crystal & case & method & mean bond length from Fe to the ligand's N [Å] & mean bond length from Fe to water [Å] & number of hydrogen bonds donated to the outer waters & number of hydrogen bonds accepted from the outer waters \\
\hline
[Fe(NCS)(H2O)5]2+ cation in aqueous media & octahedral, sextet, ligand bound by 1 N; ligand, in any protonation state: thiocyanate & B3LYP-D4/C-PCM with 12 explicit outer waters & 1.945 & 2.084 & 10 & 2 \\